Computed values

rhombohedral LiCa3OsO6 in R-3c, rhombohedral, at 300 K by r²SCAN -> phonon thermal conductivity 2.9 W m-1 K-1, phonon thermal conductivity of the isotopically pure crystal 3.0 W m-1 K-1, lattice thermal conductivity at a grain size of 100 nm 2.4 W m-1 K-1, thermal diffusivity of the lattice 1.1 mm²/s, C_V per unit volume 2.76 MJ/(m³ K), specific-heat-weighted anharmonic phonon linewidth in percent of frequency 5.0
orthorhombic LiAuS in Fddd, orthorhombic, at 300 K by r²SCAN -> phonon thermal conductivity along the a axis 1.7 W m-1 K-1, κ_ph ∥ b 1.3 W m-1 K-1, lattice part of the thermal conductivity along c 2.1 W m-1 K-1
monoclinic Na2TiO3 in C2/c, monoclinic, at 300 K by r²SCAN -> phonon thermal conductivity along the a axis 9.4 W m-1 K-1, κ_ph ∥ b 5.5 W m-1 K-1, lattice part of the thermal conductivity along c 11 W m-1 K-1
rhombohedral CaMgIn4S8 in R3m, rhombohedral, at 300 K by r²SCAN -> phonon thermal conductivity along the a axis 1.9 W m-1 K-1, κ_ph ∥ b 1.9 W m-1 K-1, lattice part of the thermal conductivity along c 1.8 W m-1 K-1
rhombohedral Bi2AlCrO6 in R3, rhombohedral, at 300 K by r2SCAN+U -> phonon thermal conductivity along the a axis 4.3 W m-1 K-1, κ_ph ∥ b 4.3 W m-1 K-1, lattice part of the thermal conductivity along c 4.8 W m-1 K-1
rhombohedral FeSO3 (iron(II) sulfite) in R-3, rhombohedral, at 600 K by r2SCAN+U -> phonon thermal conductivity 1.5 W m-1 K-1, phonon thermal conductivity of the isotopically pure crystal 1.5 W m-1 K-1, lattice thermal conductivity at a grain size of 100 nm 1.4 W m-1 K-1, thermal diffusivity of the lattice 0.49 mm²/s, C_V per unit volume 3.02 MJ/(m³ K), specific-heat-weighted anharmonic phonon linewidth in percent of frequency 7.0
Ca3Sn2S7 in P63, at 300 K by r2SCAN+rVV10 -> phonon thermal conductivity 2.8 W m-1 K-1, phonon thermal conductivity of the isotopically pure crystal 2.8 W m-1 K-1, lattice thermal conductivity at a grain size of 100 nm 1.8 W m-1 K-1, thermal diffusivity of the lattice 1.9 mm²/s, C_V per unit volume 1.47 MJ/(m³ K), specific-heat-weighted anharmonic phonon linewidth in percent of frequency 2.1
rhombohedral AlSiTe in R-3m, rhombohedral, at 600 K by r2SCAN+rVV10 -> phonon thermal conductivity along the a axis 14 W m-1 K-1, κ_ph ∥ b 14 W m-1 K-1, lattice part of the thermal conductivity along c 1.1 W m-1 K-1
monoclinic SrCa5O6 in C2/m, monoclinic, at 600 K by r²SCAN -> phonon thermal conductivity 4.4 W m-1 K-1, phonon thermal conductivity of the isotopically pure crystal 4.4 W m-1 K-1, lattice thermal conductivity at a grain size of 100 nm 3.3 W m-1 K-1, thermal diffusivity of the lattice 1.6 mm²/s, C_V per unit volume 2.77 MJ/(m³ K), specific-heat-weighted anharmonic phonon linewidth in percent of frequency 4.9
orthorhombic BaTm2Se4 in Pnma, orthorhombic, at 300 K by r2SCAN+rVV10 -> phonon thermal conductivity along the a axis 1.9 W m-1 K-1, κ_ph ∥ b 4.0 W m-1 K-1, lattice part of the thermal conductivity along c 2.0 W m-1 K-1
monoclinic LuCu2O4 in C2/c, monoclinic, at 300 K by r²SCAN -> phonon thermal conductivity 14 W m-1 K-1, phonon thermal conductivity of the isotopically pure crystal 14 W m-1 K-1, lattice thermal conductivity at a grain size of 100 nm 7.1 W m-1 K-1, thermal diffusivity of the lattice 4.6 mm²/s, C_V per unit volume 3.06 MJ/(m³ K), specific-heat-weighted anharmonic phonon linewidth in percent of frequency 0.97
monoclinic NiV2O6 (nickel metavanadate) in C2/c, monoclinic, at 600 K by r2SCAN+U -> phonon thermal conductivity 1.9 W m-1 K-1, phonon thermal conductivity of the isotopically pure crystal 1.9 W m-1 K-1, lattice thermal conductivity at a grain size of 100 nm 1.8 W m-1 K-1, thermal diffusivity of the lattice 0.67 mm²/s, C_V per unit volume 2.85 MJ/(m³ K), specific-heat-weighted anharmonic phonon linewidth in percent of frequency 6.8
Ga3AlN4 in Pm, at 600 K by r²SCAN -> phonon thermal conductivity 56 W m-1 K-1, phonon thermal conductivity of the isotopically pure crystal 58 W m-1 K-1, lattice thermal conductivity at a grain size of 100 nm 22 W m-1 K-1, thermal diffusivity of the lattice 17 mm²/s, C_V per unit volume 3.33 MJ/(m³ K), specific-heat-weighted anharmonic phonon linewidth in percent of frequency 0.73
tetragonal AgMg2GaS4 in I-42m, tetragonal, at 600 K by r²SCAN -> phonon thermal conductivity along the a axis 1.7 W m-1 K-1, κ_ph ∥ b 1.7 W m-1 K-1, lattice part of the thermal conductivity along c 1.4 W m-1 K-1
monoclinic Ba5CrN5 in C2/m, monoclinic, at 600 K by r2SCAN+rVV10 -> phonon thermal conductivity along the a axis 1.9 W m-1 K-1, κ_ph ∥ b 1.7 W m-1 K-1, lattice part of the thermal conductivity along c 0.80 W m-1 K-1
cubic Ir3Sn7 in Im-3m, cubic, at 600 K by r²SCAN (remark: metallic, and in good metals electrons carry most of the heat; the lattice part leaves out scattering by electrons, so may be too high) -> phonon thermal conductivity 2.1 W m-1 K-1, phonon thermal conductivity of the isotopically pure crystal 2.1 W m-1 K-1, lattice thermal conductivity at a grain size of 100 nm 1.6 W m-1 K-1, thermal diffusivity of the lattice 1.1 mm²/s, C_V per unit volume 1.96 MJ/(m³ K), specific-heat-weighted anharmonic phonon linewidth in percent of frequency 2.6
orthorhombic NbIrS4 in Pmn2_1, orthorhombic, at 300 K by r2SCAN+rVV10 -> phonon thermal conductivity 15 W m-1 K-1, phonon thermal conductivity of the isotopically pure crystal 15 W m-1 K-1, lattice thermal conductivity at a grain size of 100 nm 8.3 W m-1 K-1, thermal diffusivity of the lattice 7.9 mm²/s, C_V per unit volume 1.87 MJ/(m³ K), specific-heat-weighted anharmonic phonon linewidth in percent of frequency 0.91
monoclinic Ba2SnS4 in P2_1/c, monoclinic, at 300 K by r2SCAN+rVV10 -> phonon thermal conductivity along the a axis 0.55 W m-1 K-1, κ_ph ∥ b 0.54 W m-1 K-1, lattice part of the thermal conductivity along c 0.60 W m-1 K-1
SrNi2TeO6 in R3, at 300 K by r2SCAN+U -> phonon thermal conductivity 4.8 W m-1 K-1, phonon thermal conductivity of the isotopically pure crystal 4.8 W m-1 K-1, lattice thermal conductivity at a grain size of 100 nm 3.0 W m-1 K-1, thermal diffusivity of the lattice 1.8 mm²/s, C_V per unit volume 2.74 MJ/(m³ K), specific-heat-weighted anharmonic phonon linewidth in percent of frequency 2.1
orthorhombic MgScRhO4 in Imma, orthorhombic, at 600 K by r²SCAN -> phonon thermal conductivity 16 W m-1 K-1, phonon thermal conductivity of the isotopically pure crystal 16 W m-1 K-1, lattice thermal conductivity at a grain size of 100 nm 8.9 W m-1 K-1, thermal diffusivity of the lattice 4.7 mm²/s, C_V per unit volume 3.35 MJ/(m³ K), specific-heat-weighted anharmonic phonon linewidth in percent of frequency 1.9
rhombohedral In2AlVO6 in R3, rhombohedral, at 300 K by r2SCAN+U -> phonon thermal conductivity 8.7 W m-1 K-1, phonon thermal conductivity of the isotopically pure crystal 8.7 W m-1 K-1, lattice thermal conductivity at a grain size of 100 nm 5.2 W m-1 K-1, thermal diffusivity of the lattice 3.0 mm²/s, C_V per unit volume 2.90 MJ/(m³ K), specific-heat-weighted anharmonic phonon linewidth in percent of frequency 1.9
monoclinic AlPSe in C2/m, monoclinic, at 600 K by r2SCAN+rVV10 -> phonon thermal conductivity 5.3 W m-1 K-1, phonon thermal conductivity of the isotopically pure crystal 5.3 W m-1 K-1, lattice thermal conductivity at a grain size of 100 nm 3.8 W m-1 K-1, thermal diffusivity of the lattice 3.1 mm²/s, C_V per unit volume 1.69 MJ/(m³ K), specific-heat-weighted anharmonic phonon linewidth in percent of frequency 2.0
triclinic Mg7NiSi4O16 in P-1, triclinic, at 300 K by r2SCAN+U -> phonon thermal conductivity along the a axis 13 W m-1 K-1, κ_ph ∥ b 11 W m-1 K-1, lattice part of the thermal conductivity along c 5.8 W m-1 K-1
monoclinic V(CO3)2 (vanadium(IV) carbonate) in P2_1/c, monoclinic, at 300 K by r2SCAN+U -> phonon thermal conductivity 3.8 W m-1 K-1, phonon thermal conductivity of the isotopically pure crystal 3.8 W m-1 K-1, lattice thermal conductivity at a grain size of 100 nm 3.2 W m-1 K-1, thermal diffusivity of the lattice 1.7 mm²/s, C_V per unit volume 2.21 MJ/(m³ K), specific-heat-weighted anharmonic phonon linewidth in percent of frequency 2.8